compound; symmetry; functional; theoretical energy gap [eV]
Ru3 Si2 Y1; P6/mmm; PBE; 0.00
Co2 Pt2 Sb1 Sn1; R3m; SCAN; 0.00